First-principles data

a-InZnO (In:Zn = 1:2), Zn atom (bonded to 4 O; 3.29 Å from the defect) at interstitial H (charge +1; as a hydroxyl; nearest metals Zn at 2.3 Å, Zn at 2.5 Å, In at 2.7 Å, In at 2.7 Å and In at 2.7 Å) | HSE06 on r²SCAN geometries (remark: such values missed their lab check; a learned potential made the glass; the sign means little, as η is near 1) | ⁶⁷Zn NMR quadrupolar coupling parameter C_Q -18.5 MHz
amorphous In-Zn oxide (In:Zn = 1:3), Zn atom (bonded to 3 O and 1 H; to 3 O without the defect; 1.72 Å from the defect) at interstitial H (charge -1; as H on metal; nearest metals Zn at 1.6 Å, Zn at 1.7 Å, In at 3.0 Å, Zn at 3.0 Å and In at 3.1 Å) | HSE06 on r²SCAN geometries (remark: such values missed their lab check; a learned potential made the glass; the structure isn't a minimum in HSE06; usually not the lowest form at this charge) | ⁶⁷Zn NMR quadrupolar coupling parameter C_Q 41.4 MHz
a-GaZnO (Ga:Zn = 1:5), Zn atom (bonded to 3 O; to 4 O without the defect; 2.42 Å from the defect) at an O vacancy holding one H (charge +1; as H on metal; the missing O was bonded to 1 Ga and 2 Zn; nearest metals Ga at 1.8 Å, Zn at 1.9 Å, Zn at 2.4 Å, Zn at 3.3 Å and Zn at 3.6 Å) | LAK on r²SCAN geometries (remark: such values missed their lab check; a learned potential made the glass) | ⁶⁷Zn NMR quadrupolar coupling parameter C_Q -58.1 MHz
a-InZnO (In:Zn = 1:5), Zn atom (bonded to 4 O; 2.87 Å from the defect) at interstitial H (charge -1; as H on metal; nearest metals In at 1.8 Å, Zn at 1.8 Å, Zn at 2.8 Å, Zn at 2.9 Å and Zn at 3.0 Å) | LAK on r²SCAN geometries (remark: such values missed their lab check; a learned potential made the glass; usually not the lowest form at this charge; the sign means little, as η is near 1) | ⁶⁷Zn NMR quadrupolar coupling parameter C_Q 16.0 MHz
amorphous multicomponent oxide with In, Ga and Zn cations in a mole ratio of 2:1:3, Zn atom (bonded to 5 O; to 6 O without the defect; 2.38 Å from the defect) at an O vacancy (charge +2; the missing O was bonded to 2 In and 2 Zn; nearest metals Zn at 2.1 Å, In at 2.3 Å, In at 2.3 Å, Zn at 2.4 Å and Zn at 3.5 Å) | r²SCAN (remark: such values missed their lab check; a learned potential made the glass) | ⁶⁷Zn NMR quadrupolar coupling parameter C_Q -22.1 MHz | asymmetry parameter of the nuclear quadrupole interaction 0.09